Computed values

| Crystal | Space group | Method | Remark | Result |
|---|---|---|---|---|
| AgCuAsO4 | I-4, no. 82 | r²SCAN | - | net moment 0.14 μB/atom |
| Cs3Rb5S4 | Pm | SCAN | doubtful: it includes the strain energy of another functional's geometry | energy of formation -1.21 eV/atom |